| Compound | Symmetry | Method | Remark | Result |
|---|---|---|---|---|
| Bi2Ge2S5 | P-3m1 | r2SCAN + spin-orbit coupling | The undoped crystal's own electrons and holes change the coefficient by 10 μV/K or more up to 10¹⁹ per cm³ at 600 K and up to 10²⁰ at 900 K, and the second set's often at heavier doping and lower temperature too. Those values hang on the gap, and on giving electrons and holes the same relaxation time. r2SCAN usually makes a gap too narrow. HSE06 gives these bands a gap of 0.62 eV | undoped Seebeck coefficient with scattering by density of states (300 K) -486 μV/K; undoped Seebeck coefficient with scattering by density of states (600 K) -251 μV/K; undoped Seebeck coefficient with scattering by density of states (900 K) -203 μV/K |
| orthorhombic zinc monoarsenide | - | HSE06 + spin-orbit coupling | - | undoped Seebeck coefficient with scattering by density of states (600 K) 64 μV/K; undoped Seebeck coefficient with scattering by density of states (900 K) 65 μV/K |